Calculated properties

Ta₈MnLa₇O₈N₁₆ [P1], (010) facet
functional: DFT-r2SCAN
surface energy σ: 1.73 J m⁻²